Simulation summary

## SrNiCu2 [R-3m], (11-20) surface, 6.2 Å film
DFT-r2SCAN results
E_vac − E_F: 3.52 eV

## Sc3Pd2Zn, (110) film, about 9 Å thick, with Ni for the outermost Pd
DFT-HSE06 results
E_vac − E_F: 3.48 eV

## rhombohedral P2YZr [R-3m], (10-10) surface, 5.5 Å slab
DFT-HSE06 results
E_vac − E_F: 3.88 eV

## Nb3Pd, (010) surface slab, t_film ≈ 9 Å, surface ∥ parent {110}_cubic
DFT-PBEsol results
E_vac − E_F: 4.46 eV

## cubic CuGaRhTa [F-43m], (110) surface, 6.5 Å slab
optB88-vdW results
E_vac − E_F: 4.78 eV

## rhombohedral HfPd3 [R-3m], (0001) surface, 4.6 Å slab
DFT-PBEsol results
E_vac − E_F: 4.84 eV

## monoclinic MoV10 [C2/m], (100) surface, 15.9 Å slab
r²SCAN+D3(BJ)-ATM results
E_vac − E_F: 3.64 eV

## Y3Ni2AuIn3 [P-62m], (10-10) surface, 13.0 Å film
DFT-HSE06 results
E_vac − E_F: 3.48 eV

## monoclinic Cu2In2MgS5 [Cm], (010) surface, 5.9 Å slab
HLE16 results
E_vac − E_F: 5.78 eV

## orthorhombic Co4NiPt3 [Immm], (010) surface, 3.7 Å slab
HISS results
E_vac − E_F: 4.74 eV

## AgAu6In2, (100) surface slab, about 9 Å thick, with copper in place of the outermost indium
DFT-PBEsol results
E_vac − E_F: 4.87 eV

## Ni5Cu [P-6m2], (11-20) surface, 4.9 Å film
DFT-HSE06 results
remark: doubtful: the cells may be in different spin or electronic states, so their differences needn't come from the stated change
E_vac − E_F: 4.19 eV

## tetragonal AuRuTi2 [P4/mmm], (110) surface, 10.7 Å slab
BEEF-vdW results
E_vac − E_F: 4.43 eV

## Ba2IrO3 [Immm], (010) surface, 8.0 Å film
DFT-r2SCAN results
E_vac − E_F: 2.25 eV

## monoclinic SSe5Sn5 [C2/m], (100) surface, 12.2 Å slab
DFT-HSE06 results
E_vac − E_F: 5.30 eV

## monoclinic FePd6Zn5 [C2/m], (100) surface, 19.6 Å slab
HISS results
E_vac − E_F: 4.64 eV